Compound & Case & Theory & Remark & Result \\
\hline
bare W(110) & inhibitor layer of chlorotrimethylsilane (bound by SiMe3Cl → SiC3H9* + Cl*), 1.48 nm² cell & rev-vdW-DF2//r2SCAN+rVV10 & r2SCAN+rVV10 missed its lab check on layers' densities and losses; its electronic state is in doubt & saturation coverage (until sites run out or further molecules gain over 0.6 eV less than the first) 2.0 molecules per nm² \\
non-crystalline In–Ga–Zn oxide with [In]:[Ga]:[Zn] = 1:1:2 & In atom (neighbours O at 2.11, 2.11, 2.19, 2.23 and 2.32 Å; nearest metal Zn at 2.95 Å; 2.37 Å from the defect) at an O vacancy (charge +1; the missing O was bonded to 3 In and 1 Zn; nearest metals In at 2.0 Å, Zn at 2.0 Å, In at 2.4 Å, In at 2.8 Å and Zn at 3.7 Å) & HSE06 on r2SCAN geometries & a learned potential made the glass; this form is never the stable one in HSE06 & net s spin on the atom (in its PAW sphere) 0.012 electrons; net p spin on the atom (in its PAW sphere) 0.010 electrons; net d spin on the atom (in its PAW sphere) 0.003 electrons \\
amorphous Si3N4 with 4.3 NH2 and 4.3 NH per nm² & reaction HfI4 → HfI3* + I*, 1.16 nm² cell & r2SCAN+rVV10 & its edge-sharing tetrahedra may be unusually reactive; one patch of a glass that a learned potential made; the slab has a lower form & length of the new I-Si bond in the product 2.46 Å \\
reaction Pt(MeCp)* → Pt* + (MeCp)* on Pt(111) & - & r2SCAN+rVV10//rev-vdW-DF2 & the same calculation in rev-vdW-DF2 missed its lab check & activation barrier from the adsorbed reactant 0.43 eV \\